DFT results

## Ni₇Pd₃ (C2/m), neutral vacant Ni site (site 4 of 4), 30-site supercell
DFT-r2SCAN results
remark: doubtful: the k-mesh, or the interpolation on it, may be too coarse
net μ_spin per cell: 18.72 μB